Computed values

Task: estimate the r²SCAN+Gutzwiller result for Sr3CrN3 [P63/m].
Answer: mass enhancement by the Gutzwiller approximation 1.02, electronic heat capacity coefficient γ by the Gutzwiller approximation, per formula unit 3.7 mJ/(mol K²) and root-mean-square local moment along one axis by the Gutzwiller approximation, on the most magnetic site 1.592 μB

Q: What does HSE give for Ti₃O₃N₂ [#63]?
A: The net magnetic moment is 0.00 μB/atom.

Task: estimate the r²SCAN result for RbK₂(CO₃)F [#5].
Answer: density 2.98 g/cm³, energy above competing phases 8 meV/atom and cohesive energy 4.58 eV/atom

Task: estimate the r²SCAN+rVV10 result for V₂O₅ [#12].
Answer: bulk modulus 78 GPa
Experimentally, V2O5 (Pmmn) has a bulk modulus of 50 GPa.

Q: What does r²SCAN give for Si₂BP [#25]?
A: The formation energy is -0.06 eV/atom.

Q: What does r²SCAN give for V₂RuB₂ [#65]?
A: The bulk modulus is 293 GPa.

Q: What does r²SCAN give for Zn₂Si₂AsP₃ [#5]?
A: The density is 3.77 g/cm³, the energy above competing phases is 4 meV/atom and the cohesive energy is 3.53 eV/atom.

Q: What does r²SCAN+DMFT at 600 K with a fixed double counting, paramagnetic give for τ4-FeAl₃Si₂ [#60]?
A: The paramagnet's gap by DMFT is 0.0 eV, the mass enhancement by DMFT is 1.08, the electronic heat capacity coefficient γ by DMFT, per formula unit is 4.2 mJ/(mol K²), the largest instantaneous local moment along one axis by DMFT is 1.56 μB and the paramagnet's largest lasting local moment along one axis by DMFT is 0.09 μB.

Q: What does r²SCAN+rVV10 give for MgAlO(PO₄) [#14] (remark: without LO-TO splitting)?
A: The highest zone-center phonon frequency is 1181 cm-1.

Task: estimate the r²SCAN result for Mn₃Ga [#225].
Answer: volume 14.6 Å³/atom

Q: What does r²SCAN give for Fe₈Co₂Ge [#12]?
A: The largest atomic moment is 2.86 μB, the magnetisation is 2.24 T, the size of the spin polarisation at Fermi level is 35 % and the lead of parallel spins over the best other order is 62 meV per magnetic atom.

Q: What does r²SCAN give for the (11-1) surface of Sr2IrNbO6 [C2/m]?
A: The surface energy is 1.41 J/m2.